1. WIrBe2 [Fm-3m, #225]: SCAN magnetic moment per atom 0.3 Bohr magnetons per atom